DFT results

cubic Al₄CoNi₃ [Im3̄m] was studied in PET-OMat-S (machine-learned potential), where its atomic volume equals 12 Å3/atom.

Within DFT-r2SCAN, nitrogen at the oxygen position (next to 1 Sn and 1 Zr) in tetragonal Ba₂O₆SnZr [P4/mmm] (1 in 24) is found to have a net μ_spin per cell of 1 μB and a highest spin moment of any atom of 0.644 μB.

Within DFT-r2SCAN, a (112̄0) slab of rhombohedral BrKO₃ [R3m] (12.1 Å film) is found to have an E_vac − E_CBM of 2.1 eV.

Within PBE0@PBE, a (001) slab of monoclinic YNbO₄ (yttrium orthoniobate) [P2/c] (10.5 Å film) is found to have a theoretical VBM–CBM gap of 6.3 eV. Measurements on bulk YNbO4 (C2/c) find an optical gap of 4.4 eV (luminescence excitation spectrum).